Pd2Sc3Ge4 (#12), arsenic substituting for germanium (As(Ge)) (9-fold site), site fraction 1/12 by r2SCAN -> density of electronic states g(E) within roughly 0.4 eV on either side of the Fermi level 0.334 states/eV per atom
KPF6 (R-3), (11-20) surface, 7.3 Å film by HSE06 -> computed E_g 9.6 eV
ordered InP0.75As0.25(11-20) (#160), film 4.2 angstroms in thickness by r2SCAN+D4 -> ionization energy 5.5 eV
BeH2 (I-42d), neutral H interstitial, 48-atom cell by r2SCAN -> greatest distance moved by any host atom 0.516 angstrom
rubidium trichlorostannate (RbSnCl3) (#148) by r2SCAN -> lattice parameter a 8.180 angstrom, cell length c 19.38 angstrom
Al8HfSc3 (#8), neutral hafnium-on-aluminum antisite defect (Hf(Al)) (site 2 of 4), 36-atom supercell by r2SCAN+D3(BJ)+SOC -> density of electronic states g(E) within roughly 0.4 eV on either side of the Fermi level 0.531 states/eV per atom
In3ZnAg3 (#194), gallium substituting for zinc (Ga(Zn)), site fraction 1/4 by HSEsol -> density of electronic states g(E) within roughly 0.4 eV on either side of the Fermi level 0.291 states/eV per atom
AgPt2Se4 (#141), palladium substituting for platinum (Pd(Pt)), site fraction 1/8 by HSE06 (remark: doubtful: this method may have relaxed the cell to another structure than the given one) -> density of electronic states g(E) within roughly 0.4 eV on either side of the Fermi level 0.313 states/eV per atom
ordered PbS0.5Se0.25Te0.25(10-10) (#166), film 6.2 angstroms in thickness by r2SCAN+rVV10 -> electron affinity χ 4.2 eV
Nb2PdS6 (#12), tellurium substituting for sulfur (Te(S)) (site 2 of 3), site fraction 1/18 by HSE06+D3(BJ) -> density of electronic states g(E) within roughly 0.4 eV on either side of the Fermi level 0.081 states/eV per atom
GaCoFeTi (#216) by r2SCAN -> atomic volume 12 Å3/atom
Ru2Ni3PtAl6 (P4/mmm) by r2SCAN-L -> density of electronic states g(E) within roughly 0.4 eV on either side of the Fermi level 0.386 states/eV per atom